| compound | system | theory | remark | result |
|---|---|---|---|---|
| HCOOH* → HCO* + OH* on Mo(110) precovered with 5.3 I atoms/nm² | 1.12 nm² cell | rev-vdW-DF2 | this method missed its lab check on clean surfaces' barriers; the layer rearranges into a higher form than its reference, and a lower one may exist | activation barrier from the adsorbed reactant 0.27 eV; reverse activation barrier from the separately adsorbed products 1.51 eV; energy of the transition state less that on the clean surface, both relative to the gas 0.87 eV |
| the reaction cyclo[C(CH3)(CHC(CH3)(O))OSi]* → SiOC(CH3)(CHC(CH3)(O))* on Rh(100) | - | rev-vdW-DF2 | this method missed its lab check; further bonds break past the saddle | activation barrier from the adsorbed reactant 1.32 eV |
| reaction Cu(Me-amd)* → Cu(CH3NC(CH3)NCH2)* + H* on Al-terminated θ-CuAl2(001) precovered with 21.9 Cu per nm² | 1.46 nm² cell, Me-amd: N,N'-dimethylacetamidinate | optB88-vdW//rev-vdW-DF2 | the same calculation in rev-vdW-DF2 missed its lab check on clean surfaces' barriers; the surface itself rearranges; the layer rearranges into a lower form than its reference; an adsorbed state may be short-lived; the layer has a lower arrangement that the search missed; counts from the reactant's rearranged layer; the top may be too high, as its layer is in a higher form than the reactant's; the layer is metastable | activation barrier from the adsorbed reactant 1.56 eV |
| the reaction cyclo[CH2CH2CHCHCH]* → CpH* + H* on Si/Ti-terminated Ti5Si3(0001) | - | r2SCAN+rVV10//rev-vdW-DF2 | the same calculation in rev-vdW-DF2 missed its lab check; run without spin, with rev-vdW-DF2's change with spin added; the program warned about an electronic state | activation barrier from the adsorbed reactant 0.84 eV |
| Ir(CH2CHCH2)3* → Ir(CH2CHCH2)2* + CH2CHCH2* on Ir(111) precovered with 7.4 O atoms/nm² | 1.61 nm² cell | optB88-vdW//rev-vdW-DF2 | the same calculation in rev-vdW-DF2 missed its lab check on clean surfaces' barriers | activation barrier from the adsorbed reactant 0.36 eV |
| reaction Ti(N(CH3)2)4* → Ti(CH3NCH2)(N(CH3)2)3* + H* on Si-terminated C54-TiSi2(111) precovered with 7.7 CH3 per nm² | 1.82 nm² cell | rev-vdW-DF2 | this method missed its lab check on clean surfaces' barriers; the surface itself rearranges | activation barrier from the adsorbed reactant 1.72 eV; energy of the transition state relative to the gas-phase reactant 1.16 eV |
| reaction Ru(acac)3* → Ru(acac)2* + acac* on Al-terminated RuAl(100) precovered with 22.3 Ru per nm² | 1.61 nm² cell, acac: acetylacetonate | rev-vdW-DF2 | this method missed its lab check on clean surfaces' barriers; the barrier may be too high, as the path starts above the reactants' lowest state; the search may have missed a lower arrangement of the layer; only an estimate, as no saddle converged | activation barrier from the adsorbed reactant 0.49 eV; energy of the transition state relative to the gas-phase reactant -6.81 eV |
| decomposition of CH3CCCCH2* to CH3CC* + CH2C* on AlCl-covered Al/Rh-terminated RhAl(110) at 4.9 AlCl/nm² | 1.01 nm² cell | rev-vdW-DF2 | this method missed its lab check on clean surfaces' barriers; an adsorbed state may be short-lived | activation barrier from the adsorbed reactant 1.23 eV |
| reaction Ni(Cp)* → Ni* + (Cp)* on Ni/Si-terminated NiSi(111) precovered with 10.4 O per nm² | 1.16 nm² cell | rev-vdW-DF2 | this method missed its lab check on clean surfaces' barriers; the surface itself rearranges; the layer rearranges into a lower form than its reference; an adsorbed state may be short-lived; the layer has a lower arrangement that the search missed; the saddle has no imaginary mode on a rigid slab; counts from the reactant's rearranged layer; the top may be too high, as its layer is in a higher form than the reactant's; the search may have missed a lower arrangement of the layer; may include a further rebuilding of the surface | activation barrier from the adsorbed reactant 0.22 eV |
| reaction cyclo[C(CH2CH3)CH2CH2CHCH]* → EtCpH* + H* on Al-terminated NiAl(100) | EtCpH: 1-ethylcyclopentadiene | optB88-vdW//rev-vdW-DF2 | the same calculation in rev-vdW-DF2 missed its lab check; the barrier may be too low, as DFT didn't follow the whole path | activation barrier from the adsorbed reactant 0.85 eV |
| the reaction Rh(CH2CHCH2)(CO)2* → Rh(CO)2* + CH2CHCH2* on Si-terminated MnP-type RhSi(011) (axes b < a < c) precovered with 7.6 I per nm² | 1.58 nm² cell | rev-vdW-DF2 | this method missed its lab check on clean surfaces' barriers; an adsorbed state may be short-lived; the surface itself rearranges; the layer rearranges into a higher form than its reference, and a lower one may exist; only an estimate, as no saddle converged | activation barrier from the adsorbed reactant 2.31 eV |
| the reaction SiH2I2* → SiHI2* + H* on Si-terminated tetragonal WSi2(112) precovered with 4.0 N(CH3)2 per nm² | 1.24 nm² cell | r2SCAN+rVV10//rev-vdW-DF2 | the same calculation in rev-vdW-DF2 missed its lab check on clean surfaces' barriers; the barrier may be too low, as DFT didn't follow the whole path | activation barrier from the adsorbed reactant 0.84 eV; reverse activation barrier from the separately adsorbed products 1.33 eV; energy of the transition state relative to the gas-phase reactant 0.42 eV |
| the reaction AlCl3* → AlCl2* + Cl* on Al-terminated γ-TiAl(110) precovered with 8.8 Cl per nm² | 1.37 nm² cell | RPBE//rev-vdW-DF2 | the surface itself rearranges; the layer rearranges into a higher form than its reference, and a lower one may exist; an adsorbed state may be short-lived; the layer has a lower arrangement that the search missed; the search may have missed a lower arrangement of the layer; may include a further rebuilding of the surface; the layer is metastable; only an estimate, as no saddle converged; the reactant is unbound in this method, so this means little | activation barrier from the adsorbed reactant 1.22 eV |
| the reaction SiH2I2* → SiH2I* + I* on Si-terminated PtSi(011) (axes b < a < c) precovered with 17.7 Pt per nm² | 1.58 nm² cell | RPBE//rev-vdW-DF2 | an adsorbed state may be short-lived; it may split as it lands; the saddle is mainly another motion than the bond's breaking; further bonds break past the saddle | activation barrier from the adsorbed reactant 0.14 eV |
| reaction Ru(dmpd)2* → Ru(CH3C(CH)CHC(CH2)CH3)(dmpd)* + H* on Ru(0001) precovered with 5.0 O per nm² | 1.59 nm² cell, dmpd: 2,4-dimethylpentadienyl | optB88-vdW//rev-vdW-DF2 | the same calculation in rev-vdW-DF2 missed its lab check on clean surfaces' barriers | activation barrier from the adsorbed reactant 0.35 eV; energy of the transition state less that on the clean surface, both relative to the gas 0.19 eV |
| CoCl2(ads) → CoCl(ads) + Cl(ads) on Si-terminated CoSi2(111) at an Cl precoverage of 9.0 nm⁻² | 1.12 nm² cell | rev-vdW-DF2 | this method missed its lab check on clean surfaces' barriers; the surface itself rearranges; the layer rearranges into a higher form than its reference, and a lower one may exist; an adsorbed state may be short-lived; the saddle has no imaginary mode on a rigid slab; may include a further rebuilding of the surface; the saddle is mainly another motion than the bond's breaking | activation barrier from the adsorbed reactant 0.60 eV |
| dissociation of adsorbed SiHCl3 into SiCl3* and H* on Si-terminated MoSi2(112) (tetragonal phase) bearing 8.1 CO per nm² | 1.24 nm² cell | RPBE//rev-vdW-DF2 | the surface itself rearranges; the layer rearranges into a lower form than its reference; an adsorbed state may be short-lived; the layer has a lower arrangement that the search missed; counts from the reactant's rearranged layer; the top may be too high, as its layer is in a higher form than the reactant's; may include a further rebuilding of the surface; only an estimate, as no saddle converged; the reactant is unbound in this method, so this means little | activation barrier from the adsorbed reactant 0.75 eV |
| Si2H6(ads) → SiH3SiH2(ads) + H(ads) over Cp-precovered (1.9 per nm²) Co/Si-terminated CoSi(100) | 1.56 nm² cell | optB88-vdW//rev-vdW-DF2 | the same calculation in rev-vdW-DF2 missed its lab check on clean surfaces' barriers; it may split as it lands | activation barrier from the adsorbed reactant 0.21 eV |
| reaction SiHCl3* → SiHCl2* + Cl* on Si-terminated IrSi(011) (axes b < a < c) precovered with 7.6 Cl per nm² | 1.57 nm² cell | rev-vdW-DF2 | this method missed its lab check on clean surfaces' barriers; the layer rearranges into a higher form than its reference, and a lower one may exist | activation barrier from the adsorbed reactant 1.72 eV; energy of the transition state relative to the gas-phase reactant 1.40 eV |
| the reaction Al(CH3CH(CH2)CH3)F2* → Al(CH3CH(CH2)CH3)F* + F* on Al-terminated D023-ZrAl3(110) | - | rev-vdW-DF2 | this method missed its lab check | activation barrier from the adsorbed reactant 0.46 eV; energy of the transition state relative to the gas-phase reactant -1.69 eV |
| elementary step NH3* → NH2* + H* on RuSi(110) (CsCl structure, Ru/Si termination) precovered with 10.3 Si nm⁻² | 0.97 nm² cell | optB88-vdW//rev-vdW-DF2 | the same calculation in rev-vdW-DF2 missed its lab check on clean surfaces' barriers | activation barrier from the adsorbed reactant 0.55 eV; reverse activation barrier from the separately adsorbed products 0.77 eV; energy of the transition state relative to the gas-phase reactant -0.27 eV; energy of the transition state less that on the clean surface, both relative to the gas -0.67 eV |
| Co(CH2CHCH2)(CO)3* dissociation to Co(CH2CHCH)(CO)3* + H* at the (0001) surface of cobalt | - | RPBE//rev-vdW-DF2 | a ligand is bound by another atom than usual; it probably has a faster way to split | activation barrier from the adsorbed reactant 0.66 eV |
| CH3NN* dissociation to CH2NN* + H* at the (111) surface of platinum | - | RPBE//rev-vdW-DF2 | - | activation barrier from the adsorbed reactant 1.41 eV |
| surface step SiH3Cl* → SiH3* + Cl* on the Ni termination of δ-Ni2Si(100) (cell axes b < a < c) covered beforehand with 2.9 PF3 per nm² | 1.05 nm² cell | r2SCAN+rVV10//rev-vdW-DF2 | the same calculation in rev-vdW-DF2 missed its lab check on clean surfaces' barriers; an adsorbed state may be short-lived; it may split as it lands; the barrier may be too high, as the path starts above the reactants' lowest state; the layer rearranges into a higher form than its reference, and a lower one may exist | activation barrier from the adsorbed reactant 0.67 eV |
| Si2Cl6* → SiCl2SiCl3* + Cl* on I-precovered, Si-terminated NbSi2(10-12) (5.2 I/nm²) | 1.53 nm² cell | rev-vdW-DF2 | this method missed its lab check on clean surfaces' barriers; DFT didn't follow the whole path | activation barrier from the adsorbed reactant 1.14 eV; energy of the transition state relative to the gas-phase reactant 0.56 eV |
| the reaction Al(N(CH3)2)Cl2* → AlCl2* + N(CH3)2* on Al-terminated Ni2Al3(10-11) | - | r2SCAN+rVV10//rev-vdW-DF2 | the same calculation in rev-vdW-DF2 missed its lab check | activation barrier from the adsorbed reactant 1.19 eV; energy of the transition state relative to the gas-phase reactant -1.84 eV |